compound; symmetry; system; functional; remark; result
cubic ZrC (zirconium monocarbide); Fm-3m, no. 225; Cu impurity, rich limits set by the pure elements or spontaneous vacancies, ignoring other compounds; PBEsol on r2SCAN geometries; the same calculation in r2SCAN missed its lab check; "equilibrium activation energy of diffusion by C vacancies, from its most stable site (Zr-rich) 2.82 eV; equilibrium activation energy of diffusion by C vacancies, from its most stable site (C-rich) 3.78 eV"
cubic TiC (titanium monocarbide); Fm-3m, no. 225; Ni impurity, rich limits set by the pure elements or spontaneous vacancies, ignoring other compounds; PBEsol on r2SCAN geometries; the same calculation in r2SCAN missed its lab check; "equilibrium activation energy of diffusion by C vacancies, from its most stable site (Ti-rich) 2.08 eV; equilibrium activation energy of diffusion by C vacancies, from its most stable site (C-rich) 3.27 eV"
hexagonal MoC (molybdenum monocarbide); P-6m2, no. 187; Ru impurity, rich limits set by the pure elements or spontaneous vacancies, ignoring other compounds; PBEsol on r2SCAN geometries; "the same calculation in r2SCAN missed its lab check; may not be converged with the cell's size; this route is in doubt"; "equilibrium activation energy of diffusion by C vacancies, from its most stable site (Mo-rich) 8.95 eV; equilibrium activation energy of diffusion by C vacancies, from its most stable site (C-rich) 10.30 eV"
hexagonal WC (tungsten monocarbide); P-6m2, no. 187; Ag impurity, rich limits set by the pure elements or spontaneous vacancies, ignoring other compounds; optB86b-vdW on r2SCAN geometries; "the same calculation in r2SCAN missed its lab check; this route is in doubt"; "equilibrium activation energy of diffusion by C vacancies, from its most stable site (W-rich) 8.69 eV; equilibrium activation energy of diffusion by C vacancies, from its most stable site (C-rich) 10.16 eV"